Calculated properties

| Formula | System | Method | Remark | Result |
|---|---|---|---|---|
| reaction CO2* → CO* + O* on Si-terminated tetragonal MoSi2(112) precovered with 9.7 CO per nm² | periodic surface cell of 1.24 square nanometres | rev-vdW-DF2 | this method missed its lab check on clean surfaces' barriers; the surface itself rearranges; the layer rearranges into a lower form than its reference; an adsorbed state may be short-lived; the layer has a lower arrangement that the search missed; the layer rearranges into a higher form than its reference, and a lower one may exist; may include a further rebuilding of the surface; the products may have a lower form, or attract; the top lies below the separated reactants or products | activation barrier for the back reaction starting from separately adsorbed products -0.02 eV |
| amorphous In-Ga-Zn oxide (In:Ga:Zn = 2:3:1) | In atom (bonded to 6 O; 3.90 Å from the defect) at interstitial H (charge -1; as H on metal; nearest metals In at 1.8 Å, Ga at 1.9 Å, In at 2.5 Å, Zn at 2.6 Å and In at 3.2 Å) | r2SCAN | not checked against measurements; a learned potential made the glass; usually not the lowest form at this charge; without the cell's charged background, about 0.2 eV higher per unit of positive charge; with the core hole its sign may differ | initial-state In 1s core-level binding energy shift relative to the In average in the defect-free film -0.36 eV; ΔE_B(In 1s, initial state) with respect to the same site in the defect-free cell -0.35 eV |
| amorphous indium gallium zinc oxide with an atomic ratio of In:Ga:Zn = 1:4:1 | In atom (bonded to 6 O; 2.82 Å from the defect) at interstitial H (charge -1; as a hydroxyl; nearest metals Ga at 2.4 Å, Ga at 2.7 Å, In at 2.8 Å, In at 3.0 Å and Ga at 3.1 Å) | LAK on r²SCAN geometries | such values missed their lab check, which had only other elements; a learned potential made the glass; metals trap two of the electrons, and in HSE06 such forms are almost never as stable as charge +1 | quadrupole coupling constant C_Q of ¹¹⁵In 303 MHz |
| a free-standing (-111) film of 6 cation layers cut from monoclinic (P21/c) Hf0.5Zr0.5O2 | Hf and Zr in alternate planes, bare, doped with 1 Be for Hf and 1 O vacancy per 44 Å² cell, dopants in the outermost cation layer | r²SCAN+rVV10 | not checked against measurements | average effective coordination number of Be 3.0; average nearest-neighbor bond length of Be 1.573 angstrom; average atoms-in-molecules (AIM) charge on beryllium 1.73 e; min. V_O–Be spacing 2.57 angstrom; mean bond-vector change far from the dopant atoms 0.01 angstrom |
| amorphous indium gallium zinc oxide with an atomic ratio of In:Ga:Zn = 3:2:1 | In atom (bonded to 6 O; to 5 O without the defect; 2.69 Å from the defect) at interstitial H (charge +1; as a hydroxyl; nearest metals Ga at 2.4 Å, Zn at 2.7 Å, In at 2.7 Å, Ga at 2.8 Å and In at 3.2 Å) | LAK on r²SCAN geometries | such values missed their lab check, which had only other elements; a learned potential made the glass | quadrupole coupling constant C_Q of ¹¹⁵In 286 MHz |
| (100)-oriented silicon with 13.5 × 10¹⁴ fluorine atoms/cm² added to its bare p(2×2) asymmetric-dimer surface | one impact of a neutral 25 eV Kr atom, perpendicular incidence, path 0.72 Å from F lying 1.0 Å above the top and 1.81 Å from Si lying 0.2 Å below the top, slab temperature 0 K | r²SCAN molecular dynamics | the total energy wasn't well conserved; one trajectory, not a mean | kinetic energy of the remaining atoms at the end of the simulation (700 fs) 4.05 eV; potential energy change at the end of the simulation (700 fs) 6.97 eV; cumulative energy removed by heat-bath damping at the end of the run (t = 700 fs) 12.42 eV |
| β-Si3N4(0001) with 6.0 OH and 6.0 NH per nm² | etch step (*N)2(*NH)Si(OH) + H2O(g) → (*N)(*NH)Si(OH)2 + *NH (H2O breaking the Si-N back bond (to *N), with a neighbouring group of the surface as the proton's relay), 1.50 nm² cell | HSE06-D3(BJ)//r²SCAN+rVV10 | one edge is a state of the slab's back; the surface is metastable, as it has a lower form | calculated electronic band gap of the thin slab prior to the step, with surface states included 5.02 eV; slab HOMO energy vs. vacuum before the reaction step -7.26 eV; position of the slab's lowest empty level prior to reaction, with the vacuum level set to zero -2.24 eV; calculated thin-slab band gap including surface states with the products adsorbed 5.05 eV |
| product complex of the gas-phase protolysis Mo((CH3)3CN)2(N(CH3)2)2 + CH3CH(CH3)OH → Mo(CH3CH(CH3)O)((CH3)3CN)2(N(CH3)2) + HN(CH3)2 | spin multiplicity 1 | r²SCAN-D4//ωB97X-D3(BJ) | not checked against measurements | enthalpy relative to the separated reactants at 298 K -68.7 kJ mol⁻¹ |
| gaseous SiCl3(NiPr2) | name: trichloro(diisopropylamino)silane | binary-encounter-Bethe (BEB) theory on G0W0 levels//ωB97X-D3(BJ) | this method missed its lab check | peak electron-impact total ionization cross section (TICS) 32.3 Å² |
| protolytic elimination of CH₄ from TaH(CH₃)₂Cl₂ + H₂ to form TaH₂(CH₃)Cl₂ in the gas phase | - | transition-state theory with Eckart tunneling on ωB97M-V//ωB97X-D3(BJ) | this method missed its lab check on rates | decadic logarithm of the reaction rate constant in cm³ per molecule per second at 100 °C in the high-pressure limit -25.8; decadic logarithm of the reaction rate constant in cm³ per molecule per second at 200 °C in the high-pressure limit -23.0; decadic logarithm of the reaction rate constant in cm³ per molecule per second at 300 °C in the high-pressure limit -21.1; decadic logarithm of the reaction rate constant in cm³ per molecule per second at 400 °C in the high-pressure limit -19.8 |
| hydroxylated (0001) slab of wurtzite ZnO (bridging OH: 5.6 nm⁻²) | O atom (in HO2; bonded to H and O, and to Zn of the surface; accepting an H bond from O, donating an H bond to O) of reacted H2O2 (split into HO2 (on Zn) and H (on O)), adsorbed at an areal density of 0.92/nm² | PBEsol ΔSCF on r²SCAN+rVV10 geometries | the slab has an unscreened polarization field; the slab's own field lowers the top's lines by roughly 0.2 eV against the substrate's; other products may be lower | O 1s BE (vs. E_vac of the adsorbate-free surface, one-point calibration to experiment) 535.72 eV; oxygen 1s core-electron binding energy shift (ΔCEBE) from the same level in the substrate 2.19 eV |
| Zr-O bond cleavage of cluster Zr(OH)₃-OZr(OH)₃ (modelling ZrO₂) by aqueous oxalic acid | with 3 extra explicit water molecules and 1 M etchant, route where the new group first attaches to the metal | LC-ωPBE-D3(BJ)/SMD//B3LYP-D4 | this method missed its lab check; in ωB97M-V/SMD it lies below a neighboring minimum, so is no barrier from that side; includes the metal's uptake of water; the metal may hold too few waters; forms with a further bridge, which can be much lower, were left out | Gibbs energy of activation Δ‡G for TS1 measured from the isolated reactants (formation of the Zr-O bond, 25 °C) -92.8 kJ mol⁻¹ |